crystal & functional & remark & result \\
\hline
Rb2PbCl6(110) (Fm-3m)/Cu2O(110) (Pn-3m) & r2SCAN+rVV10 with HSE06 band edges & - & valence band offset of Rb2PbCl6 with respect to Cu2O -1.40 eV; conduction band offset of Rb2PbCl6 with respect to Cu2O -1.08 eV \\
Cmcm Nb2B3(010) on P21 Te2O5(001) & r2SCAN+rVV10 & this method failed a lab check: work of separation & interfacial work of separation 2.86 J/m2 \\
CoPt(100) (P4/mmm)/CeO2(110) (Fm-3m) & r2SCAN+rVV10 & - & minimum atom–atom distance between film and substrate 1.88 Å; interfacial dipole shift 1.17 eV \\
SrS2(112) (I4/mcm)/CrN(100) (Fm-3m) & r2SCAN+rVV10 with HSE06 band edges & - & valence band offset of SrS2 with respect to CrN -0.220 eV; conduction band offset of SrS2 with respect to CrN 0.537 eV \\